{"formula": "bixbyite In2O3", "sg": "Ia-3, #206", "case": "In vacancy complexed with Zr on the In site, charge -1, spin 1/2, on the In site with 6 O at a mean 2.18 Å and the In site with 6 O at a mean 2.19 Å, about C1 symmetry, nucleus: In with 6 O at 2.14 to 2.20 Å, 4.51 Å from the atom with the most spin", "xc": "DFT-HSE06", "remark": "this charge is never the stable one", "¹¹⁵In nuclear quadrupole coupling constant [MHz]": 150, "asymmetry parameter η": 0.25, "site spin magnetisation (Voronoi-cell integration) [electrons]": 0.000, "local s-channel spin population (PAW-sphere projection) [electrons]": -0.001, "atomic d spin population ρd (PAW sphere) [electrons]": 0.001}